{"compound": "Hf3MoN2", "space_group": "Amm2", "system": "+1.2% uniaxial strain along [001]", "method": "PET-OMat-S (machine-learned potential)", "volume [Å³/atom]": 15}
{"compound": "As₂Ga₅P₂Sb", "space_group": "R3m, No. 160", "system": "(101̄0) in-plane biaxial strain of -1.6%", "method": "DFT (PBE)", "strain normal to the (10-10) plane [%]": 1.036}